First-principles data

At the r2SCAN+rVV10 level, EtNH2 adsorbed on bare monoclinic HfO2(-111) (coverage 0.76 per nm², intact) shows a surface distortion energy of 0.33 eV, a distortion energy of the adsorbate, E_dist,ads of 0.04 eV, an interaction energy of the strained adsorbate and surface in the distortion/interaction analysis of -2.06 eV and a nonlocal dispersion contribution to the adsorption energy of -0.32 eV.
At the rev-vdW-DF2 level, the reaction Ru(acac)2(CO)2* → Ru(acac)2(CO)* + CO* on Ru(10-15) precovered with 5.9 Si per nm² (1.69 nm² cell, acac: acetylacetonate) (remark: this method missed its lab check on clean surfaces' barriers) shows an intrinsic activation energy of the surface step, from the adsorbed reactant of 0.01 eV and an energy of the activated complex relative to the reactant in the gas phase of -1.86 eV.
At the r2SCAN meta-GGA level, a Ga atom (bonded to 4 O; 3.11 Å from the defect) at an O vacancy with one H 2.5 Å away (charge -1; as H on metal; the missing O was bonded to 3 In; the metals nearest to the vacant site are In at 1.6 Å, In at 1.9 Å, In at 2.2 Å, Ga at 3.2 Å and In at 3.5 Å) in amorphous In-Ga-O with In:Ga = 1:1 (remark: not checked against measurements; a learned potential made the glass; metals trap two of the electrons, and in HSE06 such forms are almost never as stable as charge +1; without the cell's charged background, about 0.2 eV higher per unit of positive charge; with the core hole its sign may differ) shows an initial-state Ga 1s core-level shift (CLS) from the mean Ga binding energy in the defect-free film of -0.05 eV and an initial-state Ga 1s core-level binding energy shift relative to the same atom in the defect-free structure of -0.07 eV.
According to r2SCAN meta-GGA, interstitial He in CoSi2 (Fm-3m) (under 1 bar of He, if no compound forms) (remark: not checked against measurements) has a log10 of the helium solubility (atoms per host atom) at 100 °C of -35.6, a log10 of the helium solubility (atoms per host atom) at 400 °C of -22.9 and a log10 of the helium solubility (atoms per host atom) at 800 °C of -17.0.
At the HISS level, interstitial H near the interface of orthorhombic HfO2(100) on amorphous SiO2 (6.4 Å into the amorphous SiO2 from interface 1, bonded to 1 O at charge +1, bonded to 1 Si at charge -1, Fermi level at the VBM of orthorhombic HfO2, against H2 molecules) (remark: one site in one model; not checked against measurements) shows a formation energy of the +1 charge state of -3.07 eV.
At the G0W0@ωB97X-D3(BJ)//ωB97X-D3(BJ) level, gaseous Re(NMe2) (name: (dimethylamido)rhenium) (remark: not checked against measurements) shows a BE of occupied level 7 (levels counted from the highest, degeneracies grouped) of 12.2 eV, a BE of occupied level 8 (levels counted from the highest, degeneracies grouped) of 12.5 eV, a BE of occupied level 9 (levels counted from the highest, degeneracies grouped) of 13.4 eV, a BE of occupied level 10 (levels counted from the highest, degeneracies grouped) of 14.1 eV, a BE of occupied level 11 (levels counted from the highest, degeneracies grouped) of 15.4 eV and a BE of occupied level 12 (levels counted from the highest, degeneracies grouped) of 15.7 eV.
At the r2SCAN meta-GGA level, an unsaturated Si bond (backing atoms Ge, Ge, O) in the vicinity of the boundary between HfO2/SiO2 and Si0.75Ge0.25(001) constrained to the Si in-plane lattice parameter (0.4 Å into the Si0.75Ge0.25 from interface 4, the lower (001) face of Si0.75Ge0.25 against SiO2, total charge 0, reaction: Si• + HF → Si-F + H) (remark: one path at one site in one model; the released atom ends up bonded, not free; an end point may not be fully relaxed; more than one step, with one saddle converged; the path dips below its start; only H's modes are counted; not checked against measurements) shows a vibrational zero-point term in the forward activation barrier for ¹H of -0.169 eV, a zero-point energy of the transition state minus that of the reactant state, with deuterium of -0.119 eV, a change in reverse barrier height due to zero-point energy, H case of -0.105 eV, a zero-point vibrational energy correction to the reverse activation barrier, deuterium isotope of -0.074 eV, a ΔZPE of reaction for H of -0.064 eV and a ΔZPE of reaction for D of -0.045 eV.
According to r2SCAN+rVV10, SiH(NMe2)3 adsorbed on 4H-SiC(0001), with one H on each top Si atom (coverage 1.02 per nm², intact) has an adsorbate net charge from Bader analysis of -0.01 e and a vacuum level shift ΔE_vac due to adsorption of -0.31 eV.
At the r2SCAN meta-GGA level, an O atom (bonded to 2 In and 1 Zn; 3.03 Å from the defect) at interstitial H (charge -1; as H on metal; nearest metals Zn at 1.6 Å, Zn at 2.4 Å, In at 2.7 Å, In at 3.3 Å and In at 3.4 Å) in amorphous In-Zn-O with In:Zn = 2:1 (remark: such values missed their lab check; a learned potential made the glass; usually not the lowest form at this charge) shows a ¹⁷O quadrupole coupling constant (C_Q) of 5.08 MHz and a η (EFG) of 0.42.
At the r2SCAN meta-GGA level, Ag at the fcc Rh Σ7 (321)[-111] symmetric tilt GB (substituting on the most compressed Rh site, one solute atom per 0.81 nm²) (remark: this method missed its lab check) shows an E_seg vs. substitutional solute in bulk Rh (E_seg < 0: segregation favored) of 0.06 eV.
According to ωB97M-V/C-PCM//B3LYP-D4, the aqueous cleavage of the B-O bond of B(OH)2-OSi(OH)3 (a cluster model of borosilicate glass) by OH⁻ (6 further explicit waters, etchant at 1 mol/L, associative path) (remark: this method missed its lab check) has a Gibbs free energy of the product complex relative to the separated reactants at 25 °C of -17.0 kJ/mol.
At the DD-r2SCAN level, In-site Zn in cubic indium sesquioxide (on the In site with 6 O neighbours at a mean 2.19 Å, net spin 2 μB at charge +1 and 1 μB at charge 0) (remark: the same atoms are lower as another defect; the host also self-traps holes; such values missed their lab check) shows a vertical PL energy, valence band hole captured by the defect at q = 0 of 0.19 eV and a vertical photoionisation energy for hole release from charge state +1 of 2.32 eV.
At the HSE06 on r2SCAN geometries level, an O atom (bonded to 1 Ga and 3 Zn; 3.02 Å from the defect) at an O vacancy holding one H (charge -1; as H on metal; the missing O was bonded to 2 In, 1 Ga and 1 Zn; nearest metals In at 2.0 Å, In at 2.2 Å, Zn at 2.5 Å, Ga at 3.0 Å and Zn at 3.1 Å) in non-crystalline In–Ga–Zn oxide with [In]:[Ga]:[Zn] = 2:1:3 (remark: such values missed their lab check; a learned potential made the glass; metals trap two of the electrons, and in HSE06 such forms are almost never as stable as charge +1) shows a ¹⁷O quadrupole coupling constant (C_Q) of 4.30 MHz.
According to B3LYP-D4/C-PCM with 12 explicit outer waters, aqueous [Ru(C2H8N2)2(OH)(H2O)]²⁺ (octahedral, doublet, ligand bound by 4 amine N; ligand, in any protonation state: ethylenediamine) has an average bond distance between Ru and the amine N of the ligand of 2.123 Å, a mean Ru–O(hydroxido) bond length of 1.973 Å, a d_avg(Ru–OH₂) of 2.093 Å, a number of H-bonds donated by the solute to the outer waters of 8 and a H-bond count with outer waters (solute as acceptor) of 3.
According to transition-state theory with Eckart tunneling on r2SCAN-D4//ωB97X-D3(BJ), the protonolysis reaction ReCl5 + CH3CH(CH3)OH → Re(CH3CH(CH3)O)Cl4 + HCl in the gas phase (remark: the same calculation in ωB97M-V missed its lab check on rates; strong spin-orbit coupling is left out) has a log10(k∞/cm³ molecule⁻¹ s⁻¹) at 100 °C of -12.3, a log10(k∞/cm³ molecule⁻¹ s⁻¹) at 200 °C of -12.9, a log10(k∞/cm³ molecule⁻¹ s⁻¹) at 300 °C of -13.3 and a log10(k∞/cm³ molecule⁻¹ s⁻¹) at 400 °C of -13.5.
At the HSE06 hybrid DFT level, Ga-site Cd in beta-gallia (C2/m, No. 12) (charge +1, spin 1, on the Ga site with 6 O at a mean 2.00 Å, about Cs symmetry, nucleus: Ga with 4 O at 1.82 to 1.88 Å, 1.88 Å from the atom with the most spin, mean of 2 alike) (remark: the isotropic part lacks core polarization) shows a ⁶⁹Ga isotropic hyperfine coupling of -30.0 MHz and a Ga-69 dipolar hyperfine constant A_dip (A∥ = A_iso + 2A_dip) of 0.73 MHz.